Calculated properties

Q: What does rev-vdW-DF2 give for Rh(CH$_2$CHCH$_2$)$_3$* + H* -> Rh(CH$_2$CHCH$_2$)$_2$* + CH$_3$CHCH$_2$* on Rh (100) (remark: this method puts whole depositions too far uphill; a bond is so stretched that an adsorbate may be little more than its pieces)?
A: The reaction energy (each species adsorbed separately) is -0.32 eV.

Q: What does RPBE//rev-vdW-DF2 give for the reaction ZrI4* → ZrI3* + I* on Al-terminated D023-ZrAl3(110) (remark: this method puts whole depositions too far uphill)?
A: The reaction energy (each species adsorbed separately) is -0.14 eV.

Task: estimate the rev-vdW-DF2 result for the reaction IrO2* → IrO* + O* on Ir(100) (remark: this method puts whole depositions too far uphill).
Answer: reaction energy (each species adsorbed separately) -0.74 eV

Task: estimate the r2SCAN+rVV10//rev-vdW-DF2 result for the reaction NH* → H* + N* on Al/Ni-terminated NiAl(110) precovered with 7.5 Al(CH3) per nm² (0.94 nm² surface supercell) (remark: not checked against measurements; an adsorbed state may be short-lived).
Answer: reaction energy (each species adsorbed separately) 0.78 eV

Task: estimate the RPBE//r2SCAN+rVV10 result for the etch step (*Si)(*SiH)Si(OH)2 + H2O(g) + NH3(g) → (*Si)Si(OH)3 + *SiH2 + NH3(g) (H2O breaking the Si-Si chain bond, with NH3 as the proton's relay; once the site has reacted with 1 H2O) on Si(110), with one H on each top Si atom (1.25 nm² cell) (remark: not checked against measurements; other bonds change too).
Answer: reaction energy (from the separated reactants to the separated products) 0.44 eV, reaction energy (from the separated reactants to the adsorbed products, before desorption) 0.53 eV and desorption energy of the gaseous product -0.09 eV